With DFT (r2SCAN), we obtain for an O atom (bonded to 1 In and 2 Zn at 1.94 to 2.07 Å) in amorphous In-Ga-Zn oxide (In:Ga:Zn = 2:1:3) (defect-free, quenched sample 3) (remark: such values missed their lab check; a learned potential made the glass) a quadrupole coupling C_Q of ¹⁷O of 3.55 MHz and a field-gradient asymmetry η of 0.82.

Calculations on an As substitutional on Si adjacent to a vacant Si site (As_{Si}–Va_{Si}) in 4H-SiC (most stable geometry for each charge state) with DFT (r2SCAN) (remark: not checked against measurements) yield a relaxation volume (charge -2, Fermi level at the valence band top) of 5.8 Å³, a relaxation volume (charge -2, Fermi level at the conduction band bottom) of 5.1 Å³, a slope of the formation energy with tensile biaxial strain in the (001) plane (charge -2, Fermi level at the valence band top) of -73 meV/%, a slope of the formation energy with tensile strain under uniaxial stress along [100] (charge -2, Fermi level at the valence band top, minimum over orientations) of -59 meV/% and a slope of the formation energy with tensile strain under uniaxial stress along [100] (charge -2, Fermi level at the valence band top, maximum over orientations) of -8 meV/%.